- SiGe3O8 (C2), +2% strain along [010], no Poisson relaxation: DFT (r2SCAN) mean electron mass 0.50 electron masses
- AlIn2Sc2N5 (C2/m), +1.5% strain along [010], no Poisson relaxation: DFT (r2SCAN) mean electron mass 0.57 electron masses
- Zn2SSe (R3m), under an applied pressure of 2 GPa: PBE+D3 mean electron mass 0.15 electron masses
- AlGaIn2O6 (R3), -1% strain applied along the [0001] axis: DFT-PBEsol mean electron mass 0.23 electron masses
- ZnMgTe2 (P-4m2), +1.6% equibiaxial strain in (110): DFT-PBE mean electron mass 0.12 electron masses
- Al2ZnO4 spinel, +2.4% biaxial (001) strain at constant perpendicular cell length: rSCAN mean electron mass 0.35 electron masses
- WS2 (P6_3/mmc), -0.75% strain applied along the [1-100] axis: GFN1-xTB (tight binding) (remark: doubtful) mean electron mass 0.83 electron masses
- CdZnSSe (Pmm2): DFT-PBE mean electron mass 0.11 electron masses
- SiO2 (Fd-3m), +3.6% uniaxial strain along [001]: PBE+D3(BJ) mean electron mass 0.59 electron masses [expt.: SiO2 (amorphous): electron mass = 0.5 m_e (film, tunnelling effective mass, thermally grown thin oxide, Fowler-Nordheim tunnelling)]
- GeBi3SbS7 (P3m1): rev-vdW-DF2 mean electron mass 0.22 electron masses
- Mg5ZnO6 (C2/m): DFT (LDA) mean electron mass 0.33 electron masses
- Ti2HfBa3O9 (Amm2), +2.4% strain applied along the [001] axis: optB88-vdW mean electron mass 0.85 electron masses
- LiLu4AlS8 (F-43m): LAK mean electron mass 0.44 electron masses
- BiSbSTe2 (R3m), +1.2% equibiaxial strain in (0001): PBE+D3(BJ) mean electron mass 0.19 electron masses
- TiSnPb2O6 (Fm-3m): PBEsol+U mean electron mass 0.30 electron masses
- BiSb3Se3Te3 (R3m): PBE+D3(BJ) (remark: doubtful: the gap is so narrow that the bands may be inverted) mean electron mass 0.10 electron masses
- cubic perovskite SnCaO3 (Pm-3m): DFT-PBE mean electron mass 0.20 electron masses
- CrI2 (P2_1), +1.5% equibiaxial strain in (010): r²SCAN+D3(BJ) mean electron mass 1.24 electron masses
- Ta2O5 (Cmmm), +1% equibiaxial strain in (100): DFT-PBE (remark: doubtful) mean electron mass 0.43 electron masses
- Zr2SnSiO8 (Cmm2): r²SCAN+rVV10 mean electron mass 1.86 electron masses
- TiO2-II (Pbcn), +1.5% biaxial strain in the (100) plane, other dimensions held: DFT-PBE (remark: doubtful) mean electron mass 1.99 electron masses [expt.: unstrained TiO2 (anatase, I41/amd): electron mass = 1 m_e (single crystal)]
- Al2GaIn3N6 (Cm), -1% equibiaxial strain in (100): DFT-PBE mean electron mass 0.13 electron masses
- TiSiC2 (P6_3mc): revTPSS mean electron mass 0.36 electron masses
- ZnCd2MgS4 (P3m1): DFT-PBEsol mean electron mass 0.17 electron masses
- ferroelectric NbLiO3, -3% strain applied along the [11-20] axis: DFT-PBEsol (remark: doubtful) mean electron mass 1.10 electron masses
- GeSi3 (Cm): GLLB-SC (remark: doubtful) mean electron mass 0.28 electron masses
- BiCuSbCl (P3m1), under an applied pressure of 2 GPa: DFT (LDA) (remark: doubtful) mean electron mass 0.47 electron masses
- SnHfSr2O6 (Fm-3m): DFT-PBEsol mean electron mass 0.34 electron masses
- hexagonal WO3 (P6/mmm), at 1.5 GPa: DFT-PBEsol mean electron mass 0.24 electron masses [expt.: WO3 (P21/c) at ambient pressure: electron mass = 0.9 m_e (298 K, approximate value)]
- Zn8CdMgO10 (P3m1), +1% strain applied along the [1-100] axis: DFT-PBEsol (remark: doubtful: the gap is so narrow that the bands may be inverted) mean electron mass 0.15 electron masses
- HgSrPBr (Pmm2): DFT (LDA) (remark: doubtful: the gap is so narrow that the bands may be inverted) mean electron mass 0.27 electron masses
- GaAl4ScN6 (P3m1): DFT-PBEsol mean electron mass 0.98 electron masses